Computed values

| Compound | Space group | Method | Result |
|---|---|---|---|
| NbPtGa₂ | P4/mmm | r2SCAN meta-GGA | main component Vzz of the EFG tensor at Pt 19.9 ×10²¹ V/m²; EFG asymmetry parameter η at the Pt site 0.00 |
| Ba₆NiRh | R3̄ | r2SCAN meta-GGA | main component Vzz of the EFG tensor at Ba -5.96 ×10²¹ V/m²; EFG asymmetry parameter η at the Ba site 0.40; Ba quadrupolar coupling constant CQ (absolute value) 34.0 MHz; highest-frequency Ba NQR line 17.4 MHz; main component Vzz of the EFG tensor at Ni -0.39 ×10²¹ V/m²; EFG asymmetry parameter η at the Ni site 0.00 |
| CoPd₉Pt₂ | P4/mmm | r2SCAN meta-GGA | main component Vzz of the EFG tensor at Co -2.35 ×10²¹ V/m²; EFG asymmetry parameter η at the Co site 0.00; Co quadrupolar coupling constant CQ (absolute value) 23.9 MHz; highest-frequency Co NQR line 5.11 MHz; main component Vzz of the EFG tensor at Pt -1.44 ×10²¹ V/m²; EFG asymmetry parameter η at the Pt site 0.00 |
| CaPdPt₂B | P4/mmm | r2SCAN meta-GGA | main component Vzz of the EFG tensor at Pt -17.5 ×10²¹ V/m²; EFG asymmetry parameter η at the Pt site 0.18 |
| C4H10HgS2 | C2/c | r2SCAN+rVV10 | main component Vzz of the EFG tensor at Hg -65.2 ×10²¹ V/m²; EFG asymmetry parameter η at the Hg site 0.02; Hg quadrupolar coupling constant CQ (absolute value) 610 MHz; highest-frequency Hg NQR line 305 MHz |
| La₂AuGe₃ | Imm2 | r2SCAN meta-GGA | main component Vzz of the EFG tensor at Au 19.3 ×10²¹ V/m²; EFG asymmetry parameter η at the Au site 0.16; Au quadrupolar coupling constant CQ (absolute value) 255 MHz; highest-frequency Au NQR line 128 MHz |
| BaLaIrO6 | P312 | r2SCAN meta-GGA | main component Vzz of the EFG tensor at Ir 4.44 ×10²¹ V/m²; EFG asymmetry parameter η at the Ir site 0.00; Ir quadrupolar coupling constant CQ (absolute value) 87.5 MHz; highest-frequency Ir NQR line 43.8 MHz |
| Hf₂IrCu | P4/mmm | r2SCAN meta-GGA | main component Vzz of the EFG tensor at Hf -16.6 ×10²¹ V/m²; EFG asymmetry parameter η at the Hf site 0.75; Hf quadrupolar coupling constant CQ (absolute value) 1354 MHz; highest-frequency Hf NQR line 273 MHz; main component Vzz of the EFG tensor at Ir 17.6 ×10²¹ V/m²; EFG asymmetry parameter η at the Ir site 0.00 |
| Zr2Au | C2/m | r2SCAN meta-GGA | main component Vzz of the EFG tensor at Au -20.4 ×10²¹ V/m²; EFG asymmetry parameter η at the Au site 0.68; Au quadrupolar coupling constant CQ (absolute value) 270 MHz; highest-frequency Au NQR line 145 MHz |
| ScHf₂NiIr₂Al₃ | Amm2 | r2SCAN meta-GGA | main component Vzz of the EFG tensor at Ir 39.5 ×10²¹ V/m²; EFG asymmetry parameter η at the Ir site 0.05; Ir quadrupolar coupling constant CQ (absolute value) 779 MHz; highest-frequency Ir NQR line 390 MHz |
| BaGa₂Sb₂ | R3̄m | r2SCAN+rVV10 | main component Vzz of the EFG tensor at Ba -0.08 ×10²¹ V/m²; EFG asymmetry parameter η at the Ba site 0.00; Ba quadrupolar coupling constant CQ (absolute value) 0.436 MHz; highest-frequency Ba NQR line 0.218 MHz |
| Ba₂Pt₂Au | Immm | r2SCAN meta-GGA | main component Vzz of the EFG tensor at Au -37.6 ×10²¹ V/m²; EFG asymmetry parameter η at the Au site 0.80; Au quadrupolar coupling constant CQ (absolute value) 497 MHz; highest-frequency Au NQR line 274 MHz |
| Pb₂AuBr₆ | P2₁/c | r2SCAN+rVV10 | main component Vzz of the EFG tensor at Au -4.44 ×10²¹ V/m²; EFG asymmetry parameter η at the Au site 0.64; Au quadrupolar coupling constant CQ (absolute value) 58.8 MHz; highest-frequency Au NQR line 31.3 MHz |
| V₂PdPt | Cmmm | r2SCAN meta-GGA | main component Vzz of the EFG tensor at Pt 4.80 ×10²¹ V/m²; EFG asymmetry parameter η at the Pt site 0.14 |
| Zn₂NiIrO₆ | P2₁/c | r2SCAN+U | main component Vzz of the EFG tensor at Ir 15.5 ×10²¹ V/m²; EFG asymmetry parameter η at the Ir site 0.34; Ir quadrupolar coupling constant CQ (absolute value) 306 MHz; highest-frequency Ir NQR line 156 MHz |
| Sc₃Pt₂Ga₃ | P6̄2m | r2SCAN meta-GGA | main component Vzz of the EFG tensor at Pt 26.6 ×10²¹ V/m²; EFG asymmetry parameter η at the Pt site 0.00 |
| Sr₂Ir₂GaSi | P4mm | r2SCAN meta-GGA | main component Vzz of the EFG tensor at Ir 14.3 ×10²¹ V/m²; EFG asymmetry parameter η at the Ir site 0.44; Ir quadrupolar coupling constant CQ (absolute value) 281 MHz; highest-frequency Ir NQR line 145 MHz |
| Y₃Fe₂CoNi₆ | R3̄m | r2SCAN meta-GGA | main component Vzz of the EFG tensor at Ni -2.00 ×10²¹ V/m²; EFG asymmetry parameter η at the Ni site 0.26; Ni quadrupolar coupling constant CQ (absolute value) 7.81 MHz; highest-frequency Ni NQR line 3.95 MHz |
| Sr₈Au₂Sn | C2/m | r2SCAN meta-GGA | main component Vzz of the EFG tensor at Au -10.3 ×10²¹ V/m²; EFG asymmetry parameter η at the Au site 0.44; Au quadrupolar coupling constant CQ (absolute value) 136 MHz; highest-frequency Au NQR line 70.1 MHz |
| ScTi₂NiIr₂Al₃ | Amm2 | r2SCAN meta-GGA | main component Vzz of the EFG tensor at Ir 23.0 ×10²¹ V/m²; EFG asymmetry parameter η at the Ir site 0.26; Ir quadrupolar coupling constant CQ (absolute value) 454 MHz; highest-frequency Ir NQR line 229 MHz |
| AcRhSbO₆ | P3̄1c | r2SCAN meta-GGA | main component Vzz of the EFG tensor at Rh -19.4 ×10²¹ V/m²; EFG asymmetry parameter η at the Rh site 0.17; main component Vzz of the EFG tensor at Ac -26.9 ×10²¹ V/m²; EFG asymmetry parameter η at the Ac site 0.43; main component Vzz of the EFG tensor at Sb 7.60 ×10²¹ V/m²; EFG asymmetry parameter η at the Sb site 0.16 |
| LaRhAuAl₂ | P4/nmm | r2SCAN meta-GGA | main component Vzz of the EFG tensor at Au 4.30 ×10²¹ V/m²; EFG asymmetry parameter η at the Au site 0.00; Au quadrupolar coupling constant CQ (absolute value) 56.8 MHz; highest-frequency Au NQR line 28.4 MHz |
| MgPtCuZn | I-4m2 | r2SCAN meta-GGA | main component Vzz of the EFG tensor at Pt 2.63 ×10²¹ V/m²; EFG asymmetry parameter η at the Pt site 0.00 |
| Ba₂RhPtGa | P4/nmm | r2SCAN meta-GGA | main component Vzz of the EFG tensor at Pt 4.81 ×10²¹ V/m²; EFG asymmetry parameter η at the Pt site 0.00 |